Simulation summary

crystal & case & functional & remark & initial-state contribution to the O 1s binding energy shift from the average over O atoms in the defect-free film [eV] & initial-state O 1s core-level shift (CLS) from the same atom's binding energy in the pristine structure [eV] \\
\hline
amorphous InGaZnO4 of low density (5.24 g/cm³) & O atom (bonded to 1 In, 1 Ga and 1 Zn; 3.53 Å from the defect) at interstitial H (charge -1; as H on metal; nearest metals Ga at 1.5 Å, Ga at 2.8 Å, Zn at 3.0 Å, Ga at 3.1 Å and Zn at 3.7 Å) & DFT (r2SCAN) & not checked against measurements; a learned potential made the glass; usually not the lowest form at this charge; without the cell's charged background, about 0.2 eV higher per unit of positive charge; with the core hole its sign may differ & -0.76 & -0.02 \\